Calculated properties

According to r2SCAN, trigonal CoPdAu<sub>2</sub>In (P3m1) (uniaxial strain ∥ [0001]: -1%) has a calculated energy gap of 0.00 eV.
According to LDA, tetragonal LaMnGe (P4/nmm) (uniaxial strain ∥ [001]: -1%) has a cell volume per atom of 19.6 Å3/atom.
At the r2SCAN level, rhombohedral Ti<sub>3</sub>MoN<sub>4</sub> (R-3m) (+2% (0001) biaxial strain) shows a cell volume per atom of 9.9 Å3/atom.
At the HISS level, orthorhombic Pt<sub>6</sub>Ag<sub>2</sub>Zn (Fmmm) (+2.4% (001) biaxial strain) shows a calculated energy gap of 0.00 eV.
At the HSE06 level, tetragonal InGa<sub>2</sub>AuP<sub>4</sub> (P-42m) (remark: doubtful: it includes the strain energy of another functional's geometry) shows an E<sub>form</sub> of -0.15 eV atom⁻¹.
At the PBEsol level, trigonal Mo<sub>4</sub>Co<sub>3</sub>Ni<sub>3</sub> (P3m1) shows a net spin moment of 0.49 μB/atom.
According to PBEsol, Co2NiPd (P4/nmm) (remark: doubtful) has a magnetocrystalline anisotropy per atom (positive favours an easy axis over an easy plane) of -0.025 meV atom⁻¹.
At the PET-MAD-S 1.6 (machine-learned potential) level, rhombohedral Ga<sub>2</sub>Al<sub>5</sub>P<sub>4</sub>As<sub>3</sub> (R3m) shows a wavenumber of the lowest-lying optical phonon at the Brillouin zone centre (negative if imaginary) of 39.66 cm^-1.